Computed values

Cd6TeSSe4 in Cm by PBEsol+D3 (remark: doubtful: it includes the strain energy of another functional's geometry) => mixing enthalpy with respect to Cmc21 Cd3SSe2 and Cmc21 Cd3TeSe2 3.586 meV/atom